[HSE06-D3//r2SCAN+rVV10] Si(OEt)4 adsorbed on hydroxylated β-Ga2O3(010), with 5.8 terminal OH and 5.8 bridging OH per nm², coverage 0.73 per nm², intact (remark: not checked against measurements): adsorption energy (negative if bound) = -1.07 eV
[rev-vdW-DF2//r2SCAN+rVV10] W(CO)6 adsorbed on Si(110), with one H on each top Si atom, coverage 0.80 per nm², intact (remark: not checked against measurements): adsorption energy (negative if bound) = -0.31 eV
[r2SCAN+rVV10//rev-vdW-DF2] Al(CH3CH(CH2)CH3)2(EtCp) adsorbed on Al-terminated Ni2Al3(10-11) (remark: the same calculation in rev-vdW-DF2 missed its lab check; an adsorbate's ring lies on the surface, and has nearly left its metal): adsorption energy E_ads (negative = bound) = -2.24 eV, formation energy relative to Al(s), CH4(g) and H2(g) = 11.31 eV
[rev-vdW-DF2] AlH(CH3)2 on Al-terminated Al3Ti(110) with 10.0 Cl atoms per nm² preadsorbed, 1.4 nm² cell (remark: this method missed its lab check on clean surfaces; the surface itself rearranges; an adsorbed state may be short-lived; the layer has a lower arrangement that the search missed; may include a further rebuilding of the surface): adsorption energy E_ads (negative = bound) = -1.37 eV
[rev-vdW-DF2] TiF4 on H-covered, Si-terminated TiSi2(111) (C54 phase, H coverage 17.6 nm⁻²), 1.36 nm² cell (remark: this method missed its lab check on clean surfaces; the surface itself rearranges; the layer has a lower arrangement that the search missed; the search may have missed a lower arrangement of the layer; may include a further rebuilding of the surface): adsorption energy E_ads (negative = bound) = -0.25 eV, ΔΔE_ads vs. clean surface (positive = weaker binding) = -0.03 eV
[RPBE//rev-vdW-DF2] CH3 adsorbed on Si-terminated MnP-type RhSi(011) (axes b < a < c) precovered with 8.8 CH3 per nm², 1.58 nm² cell (remark: the same calculation in rev-vdW-DF2 missed its lab check on clean surfaces; the layer rearranges into a lower form than its reference; the search may have missed a lower arrangement of the layer): adsorption energy E_ads (negative = bound) = -0.43 eV, ΔΔE_ads vs. clean surface (positive = weaker binding) = 1.82 eV
[rev-vdW-DF2] Mo(PF3)6 on the Si-terminated (110) surface of Mo5Si3 (remark: this method missed its lab check): adsorption energy E_ads (negative = bound) = -0.48 eV, formation energy (reference phases: Mo(s), HF(g), PH3(g), H2(g)) = -11.94 eV
[HSE06-D3//r2SCAN+rVV10] RuCp2 adsorbed on fluorinated bixbyite In2O3(111), with 10.1 F per nm², coverage 0.56 per nm², intact (remark: not checked against measurements; the gap nearly closes, so it's sensitive to the cell and method; one of several forms of this termination): adsorption energy (negative if bound) = -0.87 eV
[RPBE//rev-vdW-DF2] CoH(PF3)4 on Si-terminated CoSi2(111) with 5.4 Cl atoms per nm² preadsorbed, 1.49 nm² cell (remark: the same calculation in rev-vdW-DF2 missed its lab check on clean surfaces): adsorption energy E_ads (negative = bound) = 0.30 eV, ΔΔE_ads vs. clean surface (positive = weaker binding) = 0.04 eV
[optB88-vdW//rev-vdW-DF2] CH2CHCHCH2-precovered Mo(110) (1.8 CH2CHCHCH2 per nm²) with adsorbed N2O, 1.12 nm² cell (remark: the same calculation in rev-vdW-DF2 missed its lab check on clean surfaces; the layer rearranges into a higher form than its reference, and a lower one may exist; an adsorbed state may be short-lived; it may split as it lands; the layer has a lower arrangement that the search missed): adsorption energy E_ads (negative = bound) = -2.96 eV
[optB88-vdW//rev-vdW-DF2] SiF3N(CH3)2 on (010)-oriented NiSi with a mixed Ni/Si terminating layer (crystal axes chosen so that b < a < c) (remark: the same calculation in rev-vdW-DF2 missed its lab check): adsorption energy E_ads (negative = bound) = -0.62 eV, formation energy with gas-phase CH4, NH3, SiH4, HF and H2 molecules as reference = -3.40 eV
[RPBE-D3//r2SCAN+rVV10] Mo(CO)6 adsorbed on bare GaAs(110), coverage 0.74 per nm², intact (remark: the same calculation in r2SCAN+rVV10 missed its lab check): adsorption energy (negative if bound) = -0.44 eV